Calculated properties

Formula & Case & Theory & Result \\
\hline
tetragonal ZrO₂ (P42/nmc) whose cation sites are 6.25% La and 3.12% Ti and whose O sites are 1.56% vacant for charge compensation & 0 GPa, Zr₂₉La₂TiO₆₃ quasirandom supercell, single configuration & r2SCAN+rVV10 & mean Born effective charge of La 4.28 e; mean Born effective charge of Zr 5.42 e; mean Born effective charge of Ti 4.97 e; mean Born effective charge of O -2.71 e \\
charge-compensated La/Ga co-doped polar orthorhombic Hf₀.₅Zr₀.₅O₂ (Pca2_1) with La on 3.12% and Ga on 3.12% of cation sites and vacancies on 1.56% of O sites & 0 GPa, Hf₁₅Zr₁₅LaGaO₆₃ quasirandom supercell, single configuration & r2SCAN+rVV10 & mean Born effective charge of La 4.24 e; mean Born effective charge of Hf 5.22 e; mean Born effective charge of Zr 5.31 e; mean Born effective charge of Ga 3.51 e; mean Born effective charge of O -2.63 e \\
polar o-Hf₀.₅Zr₀.₅O₂ with 6.25% of the cations replaced by La and 1.56% of the O sites left vacant as compensation & (111)-oriented film at -1% biaxial strain, single Hf₁₅Zr₁₅La₂O₆₃ special quasirandom structure & r2SCAN+rVV10 & mean Born effective charge of La 4.32 e; mean Born effective charge of Hf 5.23 e; mean Born effective charge of Zr 5.29 e; mean Born effective charge of O -2.64 e \\
P21/c HfO₂ with 6.25% of the cations replaced by La, charge-balanced by O vacancies at 1.56% site concentration & epitaxially strained to the (001) plane of the polar phase at -3% biaxial strain, in its own lowest-energy orientation, single Hf₃₀La₂O₆₃ SQS & r2SCAN+rVV10 & mean Born effective charge of La 4.34 e; mean Born effective charge of Hf 5.13 e; mean Born effective charge of O -2.58 e \\
monoclinic (P21/c) ZrO₂ with La on 3.12% and Ga on 3.12% of cation sites and compensating vacancies on 1.56% of O sites & 0 GPa, Zr₃₀LaGaO₆₃ quasirandom supercell, single configuration & r2SCAN+rVV10 & mean Born effective charge of La 4.36 e; mean Born effective charge of Zr 5.27 e; mean Born effective charge of Ga 3.71 e; mean Born effective charge of O -2.64 e \\
P21/c ZrO₂ with 18.8% of the cations replaced by La, charge-balanced by O vacancies at 4.69% site concentration & 0 GPa, Zr₂₆La₆O₆₁ quasirandom supercell, single configuration & r2SCAN+rVV10 & mean Born effective charge of La 4.31 e; mean Born effective charge of Zr 5.18 e; mean Born effective charge of O -2.63 e \\
monoclinic (P21/c) Hf₀.₅Zr₀.₅O₂ with La on 6.25% and Ge on 3.12% of cation sites and compensating vacancies on 1.56% of O sites & 0 GPa, Zr₁₅Hf₁₄La₂GeO₆₃ quasirandom supercell, single configuration & r2SCAN+rVV10 & mean Born effective charge of La 4.31 e; mean Born effective charge of Hf 5.17 e; mean Born effective charge of Zr 5.23 e; mean Born effective charge of Ge 4.44 e; mean Born effective charge of O -2.60 e \\
monoclinic (P21/c) ZrO2 with La on 6.25% of the cation sites and compensating vacancies on 1.56% of the O sites & clamped to the polar phase's (001) plane at +2% biaxial strain, in its own lowest orientation, one quasi-random Zr30La2O63 cell & r2SCAN+rVV10 & mean Born effective charge of La 4.33 e; mean Born effective charge of Zr 5.28 e; mean Born effective charge of O -2.65 e \\
polar Pca2₁ HfO₂ with cation-site fractions of 12.5% La and 6.25% W & 0 GPa, Hf₂₆La₄W₂O₆₄ quasirandom supercell, single configuration & r2SCAN+rVV10 & mean Born effective charge of La 4.35 e; mean Born effective charge of Hf 5.24 e; mean Born effective charge of W 6.43 e; mean Born effective charge of O -2.60 e \\
polar orthorhombic (Pca21) HfO2 with La on 12.5% of the cation sites and Nb on 12.5% of the cation sites & stress-free, one quasi-random Hf24La4Nb4O64 cell & r2SCAN+rVV10 & mean Born effective charge of La 4.32 e; mean Born effective charge of Hf 5.27 e; mean Born effective charge of Nb 6.20 e; mean Born effective charge of O -2.63 e \\